Calculated properties

## AgCuCdSiSe4 (space group I-4)
GW (G0W0@r²SCAN) results
calculated minimum direct band gap: 1.43 eV
calculated band gap with SOC: 1.39 eV
calculated minimum direct band gap with spin-orbit coupling: 1.39 eV